(010) ordered CdSe0.25Te0.75 surface (space group Cm), 4.6 Å film; MACE-MPA-0 (machine-learned potential); surface energy γ 0.14 J m-2
Hf3CN2 (space group P-3m1), B at the C position (BC), 1 in 4; BLYP; D(E) averaged from about 0.4 eV below to about 0.4 eV above EF 0.258 states/eV per atom
BiSc3Se2Te2S2, nanosheet; GGA-PBE; mean NN distance 2.668 Å; geometric thickness (center to center of the outermost atoms) 6.895 Å; cell parameter a 3.979 Å; lattice parameter b 6.927 Å; mean Te–neighbor distance (3 nearest neighbors) 2.880 Å; mean S–neighbor distance (3 nearest neighbors) 2.573 Å
ordered Mg0.25Zn0.75O (space group P3m1), Se at the O position (SeO) (site 4 of 4), 1 in 16; r²SCAN; substitution energy E_sub 3.35 eV